Within HSE06 hybrid DFT, a pair made of an yttrium substitutional on hafnium and a carbon substitutional on oxygen in baddeleyite-type HfO2 (most stable geometry for each charge state) (remark: it may have changed its form; not checked against measurements) is found to have a change in defect formation energy at -2% biaxial strain in the (001) plane for charge state +3, with the Fermi level at the VBM of 238 meV.